PBEsol run on half-Heusler BiCoZr, -1% uniaxial strain along [001] finished: frequency of the lowest Γ-point optical mode (negative values denote imaginary frequencies) = 177.4 1/cm, ε∞ (isotropic average) = 20.02, long-wavelength refractive index n∞ averaged over polarisation directions = 4.475
LDA run on Co4YCeSi4 (#12), -1% biaxial strain in the (001) plane finished: total energy per atom referenced to zero strain = 2.860 meV per atom, mean biaxial stress (tension positive) = -3.162 GPa
r2SCAN run on rock-salt ThN (Fm-3m) finished: density of electronic states g(E) within roughly 0.2 eV on either side of the Fermi level = 0.470 states/eV per atom, average electron speed at the Fermi level = 7.360 10⁵ m/s, Hill-averaged shear modulus GH = 92.63 GPa, modulus of elasticity (Hill average) = 238.4 GPa, c11 = 339.5 GPa, c12 = 110.0 GPa
PBEsol run on Cs4PCl (#187) finished: lattice parameter along the a axis = 5.894 Å, c-axis lattice parameter = 7.745 Å, ρ = 4.262 g/cm3, mean nearest-neighbor separation = 3.476 Å